According to RPBE on r2SCAN geometries, Mn migration by the interstitial mechanism in Ti in P63/mmc (remark: not checked against measurements; activation energies built on it missed their lab check) has a migration barrier E$_m$ (∥ [001]) of 0.14 eV and a migration barrier in all three dimensions of 0.40 eV.
At the DFT-HSE06 level, H interstitial migration in α-quartz silicon dioxide (path: the lowest for long-range travel along one line, charge -1) (remark: not checked against measurements) shows an E$_{mig}$ of 0.32 eV.
According to DFT-PBEsol, Cu interstitial migration in rhombohedral lanthanum aluminum oxide in No. 167 (path: the lowest for long-range travel, charge +2) (remark: not checked against measurements) has an E$_{mig}$ of 1.90 eV.
At the HSE06 on r2SCAN geometries level, Co interstitial migration in TiAlN$_2$ in No. 141 (an ordered alloy) (remark: not checked against measurements; a hybrid on so coarse a k-mesh is unreliable in a metal) shows a migration barrier E$_m$ (∥ [100]) of 1.32 eV.
At the DFT-PBEsol level, the Si adatom on ZrSi(111) (CrB prototype, Si/Zr termination) (ideal cut, lowest-energy termination) (remark: the same calculation in r2SCAN missed its lab check on pure metals' adatoms; the path runs obliquely to this direction) shows an energy barrier to migration parallel to [1-10] of 0.81 eV, an activation energy for diffusion along [1-10] (formation + migration), stoichiometric crystal at 300 °C of 1.18 eV, a hopping barrier across [1-10] of 0.81 eV and an activation energy Q for diffusion transverse to [1-10], formation plus migration, at exact stoichiometry and 300 °C of 1.18 eV.
According to DFT-r2SCAN, Bi migration by the vacancy mechanism in diamond cubic Si in Fd-3m (path: the lowest for long-range travel, on Si's site, paired with a vacancy of Si, charge -1) (remark: a change of spin could lower the barrier) has an E$_{mig}$ of 1.98 eV.
According to DFT-r2SCAN, W interstitial migration in NbC (niobium(IV) carbide) in No. 225 (remark: not checked against measurements) has a migration barrier in all three dimensions of 0.39 eV and a formation energy of the highest transition state for W migration, referenced to bulk W of 10.54 eV.
At the DFT-PBEsol level, the Ni vacancy on Al/Ni-terminated CsCl-type NiAl(211) (ideal cut) (remark: the same calculation in r2SCAN missed its lab check on pure metals' adatoms; a lower path may exist) shows a hopping barrier across [01-1] of 2.39 eV and an activation energy Q for diffusion transverse to [01-1], formation plus migration, at exact stoichiometry and 300 °C of 2.56 eV.
According to DFT-PBEsol, V$_{\mathrm{Au}}$-mediated Ti$_{\mathrm{Au}}$ diffusion in Au (gold) (path: the lowest for long-range travel) has an E$_{mig}$ of 1.33 eV.
At the DFT-r2SCAN level, the Si$_{\mathrm{i}}$ defect in Ti$_5$Si$_3$ (pentatitanium trisilicide) in No. 193 (remark: this method missed its lab check on diffusion in compounds; a lower path may exist; uses lower magnetic states in which it wasn't relaxed) shows a migration barrier perpendicular to the c axis of 4.59 eV and a basal-plane diffusion activation energy Q, E$_f$ + E$_m$, stoichiometric composition at 300 °C of 6.19 eV.
According to DFT-r2SCAN, Ti migration by the interstitial mechanism in W2N in I41/amd (remark: not checked against measurements; the host's order may not be its lowest; the ideal crystal is unstable in this method; a lower, disordered structure isn't counted) has a migration barrier E$_m$ (∥ [100]) of 1.65 eV, a migration barrier in all three dimensions of 1.75 eV and a formation energy of the highest transition state for Ti migration, referenced to bulk Ti of 6.90 eV.
According to DFT-r2SCAN, the silicon vacancy on the silicon-terminated (001) face of RhSi in the MnP structure (ideal cut, lowest-energy termination) (remark: this method missed its lab check on pure metals' adatoms; this ideal face wouldn't be stable in equilibrium) has an energy barrier to migration parallel to [010] of 0.93 eV.
At the HSE06 on r2SCAN geometries level, vacancy-assisted Co migration in TaB$_2$ (tantalum diboride) in No. 191 (on Ta's site, paired with a vacancy of Ta) (remark: not checked against measurements; an upper bound; a hybrid on so coarse a k-mesh is unreliable in a metal; activation energies built on it missed their lab check) shows a migration energy in the (001) plane of 4.80 eV.
According to DFT-r2SCAN, B interstitial migration in monoclinic hafnium dioxide (path: the lowest for long-range travel along one line, charge +3) (remark: not checked against measurements) has an E$_{mig}$ of 0.55 eV.
At the HSE06 on r2SCAN geometries level, Cu migration by the interstitial mechanism in Ta4N5 in I4/m (remark: not checked against measurements; a lower path may be missing; a hybrid on so coarse a k-mesh is unreliable in a metal) shows a migration barrier E$_m$ (∥ [001]) of 4.25 eV.
According to RPBE, diffusion of the Sc vacancy in bulk Al3Sc (remark: the same calculation in r2SCAN missed its lab check) has an E$_{mig}$ of 3.23 eV.